compound	space group	system	functional	remark	result
formation of C2H4* and H* from C2H5* on the Al/Ni-terminated NiAl(110) slab with CN preadsorbed at a surface density of 4.3 nm⁻²	-	surface cell area 0.94 nm²	harmonic transition-state theory on r2SCAN+rVV10//rev-vdW-DF2	the same calculation in rev-vdW-DF2 missed its lab check on clean surfaces' barriers; the search may have missed a lower arrangement of the layer	log10 of the forward rate constant in s⁻¹ at 200 °C 5.6; log10 of the forward rate constant in s⁻¹ at 300 °C 6.8; log10 of the forward rate constant in s⁻¹ at 400 °C 7.7; log10 of the reverse rate coefficient in s⁻¹ per surface site at 300 °C, for unit coverages of the reacting species 6.8
the aqueous cleavage of the Ge-N bond of Ge(OH)3-NHGe(OH)3 (a cluster model of the oxidised surface of a nitride of Ge) by HF2⁻	-	3 further explicit waters, etchant at 1 mol/L, associative path	ωB97M-V/C-PCM//B3LYP-D4	this method missed its lab check	Gibbs free energy barrier at 25 °C (largest rise from the reactants or any preceding minimum) 34.2 kJ mol⁻¹; log₁₀(k_TST/s⁻¹) per bond (25 °C, [etchant] = 1 M) 6.8
gas-phase DEA channel Ru(PF3)4 + e⁻ → Ru(PF3)3 + PF3⁻	-	-	ωB97M-V//ωB97X-D3(BJ)	not checked against measurements; a ground state's spin is unsure	thermochemical threshold at 0 K 2.16 eV
non-crystalline InGaZnO4 formed by cooling at 270 kelvin per picosecond	-	O atom (bonded to 1 In and 2 Ga; 3.18 Å from the defect) at an O vacancy (charge +2; the missing O was bonded to 1 In, 1 Ga and 2 Zn; nearest metals Ga at 2.2 Å, In at 2.4 Å, Zn at 2.7 Å, Zn at 2.9 Å and Ga at 3.3 Å)	r²SCAN	such values missed their lab check; a learned potential made the glass	¹⁷O NMR quadrupolar coupling parameter C_Q 5.26 MHz; asymmetry parameter η of the electric field gradient tensor 0.32
monoclinic HfO2	P21/c	interstitial Rh, net spin 0 μB at charge +1 and 1 μB at charge 0	r²SCAN	one charge is never the lowest (negative U); the host also self-traps holes; such energies were too low in their lab check	vertical emission energy for radiative hole capture at charge state 0 2.03 eV
amorphous indium gallium zinc oxide with an atomic ratio of In:Ga:Zn = 5:1:3	-	O atom (bonded to 3 In; 3.25 Å from the defect) at an O vacancy (charge 0; the missing O was bonded to 4 In; nearest metals In at 1.8 Å, In at 2.2 Å, In at 2.3 Å, In at 2.5 Å and In at 3.7 Å)	HSE06 on r2SCAN geometries	such values missed their lab check; a learned potential made the glass	¹⁷O NMR quadrupolar coupling parameter C_Q 4.75 MHz
amorphous indium zinc oxide with an atomic In:Zn ratio of 5:1	-	9 non-hydroxyl O atoms (those within 4 Å of the defect) at interstitial H (charge -1; as a hydroxyl; nearest metals Zn at 2.4 Å, Zn at 2.5 Å, In at 2.7 Å, In at 2.7 Å and In at 3.5 Å)	r²SCAN	not checked against measurements; a learned potential made the glass; it may ionize in a larger cell; metals trap two of the electrons, and in HSE06 such forms are almost never as stable as charge +1; includes a lasting rearrangement of the glass; without the cell's charged background, about 0.2 eV higher per unit of positive charge	average initial-state O 1s BE shift vs. the same atoms in the defect-free cell -0.14 eV
pristine (001) facet of C54-type TiSi2	-	surface Si atom (bonded to Si, and to 3 O of the adsorbate; 0.5 Å above the adsorbate-free surface's top heavy atom) beside reacted O3 (split into 3 × O (on Si and Ti)), adsorbed at a surface density of 0.64 × 10¹⁴ per cm²	PBEsol ΔSCF on r2SCAN+rVV10 geometries	its lab check passed, but had no case like this; the thin slab distorts; the surface is metastable, as it has a lower form; other products may be lower	E_B(Si 2p3/2) (E_F = 0, calibrated to one experimental line) 101.08 eV; Si 2p3/2 relative binding energy (substrate line set to zero) 1.92 eV
OH-terminated amorphous SiO2 (4.1 OH nm⁻²)	-	reaction O-[C3H9Si]* + TaCl5 → O-TaCl4* + [C3H9Si]Cl at a full inhibitor layer of (dimethylamino)trimethylsilane (bound by SiMe3(NMe2) + H* → SiC3H9* + C2H7N; 2.8 per nm²), 1.45 nm² supercell	r2SCAN+rVV10	not checked against measurements; one patch of a glass that a learned potential made; the slab has a lower form	E(adsorbed products) − E(separated reactants) -0.13 eV; overall reaction energy, separated reactants to separated products -0.59 eV
(Mg, Si)-codoped w-GaN with Mg on 16.7% and Si on 16.7% of cation sites	-	(0001) film, -2% biaxial strain, one Ga32Mg8Si8N48 SQS	LDA	not checked against measurements	squared thickness-mode coupling factor k_t² 1.3 %
intermediate complex in the ligand exchange TaI5 + AlH3 → TaHI4 + AlH2I in the gas phase	-	singlet, both breaking and forming bonds present	ωB97X-D3(BJ)	-	scissile Ta–I bond distance 2.87 angstrom; Mayer bond index of the Ta-I bond that the reaction cleaves 0.67; scissile Al–H bond distance 1.70 angstrom; Mayer bond index of the Al-H bond that the reaction cleaves 0.38; Ta–H separation for the bond created by the reaction 1.88 angstrom; bond order (Mayer) of the Ta–H bond formed on going from reactants to products 0.49
the gas-phase dissociation CH2Cl2 → CH2Cl + Cl	-	-	r2SCAN-D4//ωB97X-D3(BJ)	not checked against measurements	0 K bond dissociation energy 3.18 eV
H2O + GeH(GeH3)2(SiH3) → GeH4 + GeH(OH)(GeH3)(SiH3) (in water)	-	undissociated solutes at 1 mol L⁻¹ in pure water, no explicit solvent molecules	DLPNO-CCSD(T)/CBS//B3LYP-D4 plus ωB97M-V/SMD solvation	checked against only a few measurements	reaction free energy at 25 °C 25.6 kJ mol⁻¹
amorphous Si3N4 with surface densities of 4.3 NH2 and 4.3 NH per nm²	-	reaction N-H* + Si2Cl6 → N-Si(SiCl3)Cl2* + HCl, 1.16 nm² supercell	optB88-vdW//r2SCAN+rVV10	r2SCAN+rVV10 missed its lab check on barriers; its edge-sharing tetrahedra may be unusually reactive; one patch of a glass that a learned potential made; the slab has a lower form	ΔE_TS (vs. separated reactants) -0.63 eV
gas-phase dissociative electron attachment e⁻ + InCl(OMe) → InCl + OCH3⁻	-	-	PBE0-D3(BJ)//ωB97X-D3(BJ)	not checked against measurements	thermochemical threshold at 0 K -0.42 eV
6-cation-layer free-standing (100) slab of C2/m θ-Al2O3	-	planes indexed in a 11.8 × 2.9 × 5.6 Å lattice, (2×1) surface mesh, loading of 5 H2O/33 Å² on each face	r2SCAN+rVV10	the same calculation in HSE06 missed its lab check; some molecules are loosely bound and turn easily; sensitive to the arrangement of H; the k-mesh can miss a band edge	ionization energy from the bulk VBM at the surface with the higher vacuum level 4.77 eV; ionization energy from the bulk VBM at the surface with the lower vacuum level 4.74 eV
W	Im-3m	freestanding 0.73 nm thick membrane with (111) surface orientation, made, 8 ML thick	RPBE on rescaled r2SCAN geometries	not checked against measurements	formation energy per atom relative to the parent bulk crystal at 0 K 0.975 eV/atom; energy relative to bulk, normalised to the nominal surface area (T = 0 K) 3.53 J m⁻²
rock salt Zn0.67Mg0.33O with uncompensated vacancies on 6.25% of the O sites	-	no applied stress, one SQS realization with cell contents Zn32Mg16O45	r2SCAN+rVV10	-	average QTAIM atomic charge of Zn 1.20 e; average QTAIM atomic charge of Mg 1.75 e; average QTAIM atomic charge of O -1.47 e
clean (111) surface of iridium	-	surface Ir atom (bonded to 9 Ir, and to Cl of the adsorbate; level with the adsorbate-free surface's top heavy atom; one of 4 alike) beside reacted SiMe2Cl2 (split into C2H6ClSi (on Ir) and Cl (on Ir)), adsorbed at a surface density of 0.98 × 10¹⁴ per cm²	r2SCAN ΔSCF on r2SCAN+rVV10 geometries	its lab check passed, but had no case like this; other products may be lower	E_B(Ir 4f7/2) (E_F = 0, calibrated to one experimental line) 60.42 eV; Ir 4f7/2 relative binding energy (substrate line set to zero) -0.39 eV; Ir 4f7/2 XPS shift due to initial-state effects, measured from the substrate's own peak -0.38 eV; final-state relaxation term in BE(Ir 4f7/2) − BE(substrate Ir 4f7/2) -0.01 eV
self-supporting (112)-cut sheet of tetragonal anatase (I41/amd) TiO2 made up of 6 layers of cations	-	adsorbate density 1 HF/29 Å² on each face	one-shot HSE06 on r2SCAN+rVV10 orbitals and geometries	not checked against measurements; sensitive to the arrangement of H	ionization energy shift with respect to the bare film (referenced to the bulk band edge, average of both faces) 0.11 eV
the reaction CH2CCH* → CH2C* + CH* on Al/Rh-terminated RhAl(110)	-	-	harmonic transition-state theory on rev-vdW-DF2	this method missed its lab check on barriers	log10 of the forward rate constant in s⁻¹ at 200 °C -5.1; log10 of the forward rate constant in s⁻¹ at 300 °C -1.9; log10 of the forward rate constant in s⁻¹ at 400 °C 0.4; log10 of the reverse rate coefficient in s⁻¹ per surface site at 300 °C, for unit coverages of the reacting species 7.3
rock salt ZnO with uncompensated vacancies on 6.25% of the O sites	-	Zn48O45 supercell, zero stress	r2SCAN+rVV10	an electronic state is unsure	average QTAIM atomic charge of Zn 1.25 e; average QTAIM atomic charge of O -1.33 e
α-AlF3(01-12), 5c site	-	1.92 nm² surface cell	HSE06-D3(BJ)//r2SCAN+rVV10	-	HOMO level of the slab relative to vacuum -11.37 eV; vacuum-aligned CBM energy of the slab -3.17 eV
Si(001)-(2×1) surface terminated with hydrogen except at the reaction site	-	band of the Ge-H stretch of GeH bonded to Ge and two Si (one mode per cell) at the reacting site after the step GeH4(g) → GeH3* + H* (at the two atoms of one dimer (bare Ge and bare Ge)), cell area 2.4 nm²	r2SCAN+rVV10	the product may have lower forms	harmonic wavenumber 2063 cm⁻¹; Morse-estimated fundamental ν_01 1982 cm⁻¹; harmonic vibrational frequency upon H-to-D isotopic substitution 1469 cm⁻¹
an isolated pair of neutral Al and Ba atoms	-	lowest electronic state found, relative to the separate atoms	scalar-relativistic LDA	not checked against measurements	E_int at R = 2 Å 3.395 eV; E_int at R = 2.2 Å 1.223 eV; E_int at R = 2.4 Å 0.010 eV; E_int at R = 2.6 Å -0.778 eV
Al2Ca	Fd-3m	Al-on-Ca antisite (Al(Ca))	RPBE + dilute-defect thermodynamics	not checked against measurements	apparent activation energy of defect formation at 300 °C in the perfectly stoichiometric compound 1.19 eV; apparent defect formation energy at 300 °C, 0.2 at.% excess Al 0.00 eV; apparent defect formation energy at 300 °C, 0.2 at.% excess Ca 2.88 eV
sinoite (Si2ON2)	-	Ni replacing Si (Ni(Si))	r2SCAN with HSE06 band edges	this method missed its lab check on levels	no-phonon line energy for hole trapping by the defect in charge state -2 3.78 eV; E_rel (h⁺ capture at q = -2) 0.81 eV; mean phonon energy ħω for hole capture at q = -2 88 meV; lower bound to the Huang-Rhys S factor for hole capture at a centre in charge state -2 9.1; classical barrier height E_b for nonradiative h⁺ capture at q = -2 2.74 eV; PL band width W(300 K) for hole capture by the -2 state 0.65 eV
one Ni atom on free-standing monolayer h-BN with a single B vacancy, at 4% biaxial tension	-	-	RPBE on r2SCAN+rVV10 geometries	the same calculation in r2SCAN+rVV10 missed its lab check	adsorption energy at the most stable site, relative to the isolated atom (positive = bound) 7.32 eV; energy of the transition state for crossing the sheet, with the free atom as zero -6.82 eV; ΔE_min (ref. adatom on pristine sheet) -6.60 eV; relative energy of the pass-through transition state (zero: adatom on pristine sheet) -6.10 eV
solid Mo(C6H9)(C5H5)(CO)2 (C6H9 has SMILES C1=CCCC[CH-]1)	-	molecular solid, space group: P21/c, formula units per primitive cell: 4, packing: hypothetical, from the Cr analog	r2SCAN-D4//rev-vdW-DF2	the same calculation in rev-vdW-DF2 missed its lab check on differences between like compounds	static sublimation energy without vibrational contributions 98.3 kJ mol⁻¹; approximate solid-to-gas enthalpy change at 298 K (static energy change − 2RT) 93.4 kJ mol⁻¹; D4 dispersion correction to the static sublimation energy 59.8 kJ mol⁻¹
O vacancy near the interface of HfO2/SiO2 on Si(001)	-	0.8 Å into the amorphous SiO2 from interface 3, the second interface of SiO2 with HfO2, total charge +1, reaction: H in the O vacancy → the vacancy + H on a nearby anion	HSE06	one path at one site in one model; not checked against measurements	forward reaction barrier 1.92 eV
wurtzite-structure AlN	-	film orientation (0001), biaxial strain 0%, switching path: uniform, via layered hexagonal	r2SCAN+rVV10	-	c-axis spontaneous polarization, half the polarization change on switching 134.9 μC/cm²; mean displacement of the anion sublattice relative to the cation sublattice 1.176 angstrom; average dynamical charge per anion along the switching path -2.97 e
diamond-cubic Ge	Fd-3m	substitutional Sb atom adjacent to a H interstitial (Sb(Ge)–H(i)), at the measured lattice, charge 0, C3v symmetry, local vibrational mode: the highest of 2, mainly a stretch of Ge-H	GGA-PBEsol	the cell may be too small	harmonic mode frequency ω (64-site supercell, Brillouin zone sampled at one point) 1586 cm⁻¹